Computed values

Q: What does B2GP-PLYP-D3(BJ)//ωB97X-D3(BJ) give for the gas-phase dissociative electron attachment e⁻ + BMeI → BMe + I⁻ (remark: not checked against measurements)?
A: The Eth (thermochemical, 0 K) is -0.38 eV.

Task: estimate the a collision-limit estimate on r²SCAN-D4//PBE0-D3(BJ) result for the gas-phase reaction CoCp(vtms)(CO) → CoCp(vtms) + CO (vtms: vinyltrimethylsilane) (remark: not checked against measurements; the functionals disagree widely).
Answer: log10(k∞,max/s⁻¹) at 200 °C 0.9, log10(k∞,max/s⁻¹) at 300 °C 4.1 and log10(k∞,max/s⁻¹) at 400 °C 6.3

Task: estimate the scalar-relativistic CCSD(T) result for an isolated neutral Mg–Fe atom pair (pair energy minus the sum of the isolated-atom energies, lowest state found) (remark: not checked against measurements; less sure, as one determinant describes the pair poorly).
Answer: interaction energy ΔE_int at 1.2 Å 24.18 eV

Q: What does PBE0-D3(BJ) give for gaseous GaF(OH)2?
A: The distance from the central Ga to the ligand F atom is 1.746 Å, the distance from the central Ga to the ligand O atom is 1.753 Å, the q_IAO of the central Ga is 1.40 e and the Q_Bader of the central Ga is 1.94 e.

Q: What does r²SCAN + T-matrix and Boltzmann transport give for a boron dopant on a beryllium site (B_Be) in wurtzite BeO (q = +1, defect density 1×10²⁰ cm⁻³, without phonon-carrier scattering, orientational average) (remark: this method missed its lab check on dopants that give free carriers; the defect's scattering is probably a little low)?
A: The phonon heat conductivity at a temperature of 200 K is 463 W/m-K, the phonon heat conductivity at a temperature of 400 K is 180 W/m-K and the phonon heat conductivity at a temperature of 600 K is 114 W/m-K.

Q: What does rev-vdW-DF2 give for AlCl₃ on the (110) surface of molybdenum (remark: this method missed its lab check; some starts fell apart, so it may be short-lived)?
A: The adsorption energy (negative values indicate binding) is -2.45 eV and the formation energy relative to Al(s), HCl(g) and H₂(g) is -5.46 eV.

Task: estimate the r²SCAN-D4//ωB97X-D3(BJ) result for dissociative electron attachment to gas-phase Hf(NCO)₂ forming NCO⁻ and Hf(NCO) (remark: not checked against measurements).
Answer: Eth (thermochemical, 0 K) 2.05 eV

Task: estimate the HSE06-D3//r²SCAN+rVV10 result for HfCl₄ on an a-SiO₂ slab with surface densities of 2.1 trimethylsiloxy and 2.1 OH per nm² (molecularly adsorbed at 0.69 per nm²) (remark: not checked against measurements; distant slab atoms move, so it may depend on the cell's size; one small patch, and a learned potential made the glass; the surface is metastable, as it has a lower form).
Answer: E_ads (negative for stable adsorption) -1.53 eV